| formula | space group | case | functional | remark | result |
|---|---|---|---|---|---|
| Sc2Ge2Te5 | P-3m1, #164 | +3% uniaxial strain along [1-100] | LDA (VWN) | doubtful: it includes the strain energy of another functional's geometry | strain energy per atom 12.61 meV/atom |
| GaInCu2O4 | Pnnm, #58 | +2% biaxial strain in the (100) plane | PBE0 | - | computed band-gap energy 2.3 eV |
| ReSTe | R3m | - | optB88-vdW | - | electronic DOS in a window of about ±0.2 eV centered on the Fermi energy 0.726 states/eV per atom; Fermi-surface average of v_F 3.577 10⁵ m/s; Voigt–Reuss–Hill shear modulus 29.70 GPa; VRH Young's modulus 74.59 GPa; second-order elastic constant C11 135.2 GPa; second-order elastic constant C12 26.06 GPa |
| Ge6SiC5 | Cm, #8 | - | WC | doubtful: it includes the strain energy of another functional's geometry | E_form 0.7 eV per atom |
| Pb2Co2RuMn | P-3m1, #164 | -0.75% uniaxial strain along [1-100] | DFT (r2SCAN) | - | electronic DOS in a window of about ±0.2 eV centered on the Fermi energy 0.450 states/eV per atom; spin polarization around the Fermi energy 14.04 %; largest single-site spin moment (m_max) 3.746 μB |
| Ga6PN5 | P31m, #157 | +1.5% biaxial strain in the (0001) plane | DFT-PBEsol | - | wavenumber of the lowest-lying optical phonon at the Brillouin zone centre (negative if imaginary) 120.6 cm-1 |
| Pt2LaB | P6222, #180 | - | DFT-PBEsol | doubtful: it includes the strain energy of another functional's geometry | E_form -0.9 eV per atom |
| Zn2HgCdTe4 | P3m1, #156 | - | DFT-PBE | - | hole effective mass (harmonic mean over directions) 0.116 mₑ |